First-principles data

* gas-phase reaction AsMe2 → AsMe + Me: ωB97M(2)//PBE0-D3(BJ) reaction enthalpy for bond cleavage at 298 K 255.6 kJ/mol
* gas-phase reaction Sb(vinyl)Cl2 → SbCl2 + vinyl: PBE0-D3(BJ) (remark: not checked against measurements) reaction enthalpy for bond cleavage at 298 K 268.7 kJ/mol, ΔS(298 K, 1 bar) for the reaction 173 J/(mol K)
* the gas-phase reaction TiH4 → TiH3 + H: PBE0-D3(BJ) (remark: not checked against measurements) reaction enthalpy for bond cleavage at 298 K 218.7 kJ/mol, ΔS(298 K, 1 bar) for the reaction 124 J/(mol K)
* gas-phase reaction MoEt4 → MoEt3 + Et: ωB97M(2)//PBE0-D3(BJ) reaction enthalpy for bond cleavage at 298 K 250.2 kJ/mol